Q: What does PBE give for orthorhombic VGeO₄ (space group Cmmm, orthorhombic)?
A: The density ρ is 5.227 g/cm^3, the nearest-neighbor distance averaged over all atoms is 1.913 Å, the lattice parameter along the a axis is 6.413 Å, the unit-cell edge length b is 6.449 Å, the unit-cell parameter c is 2.882 Å and the average of the 6 shortest interatomic distances from the V site is 1.937 Å.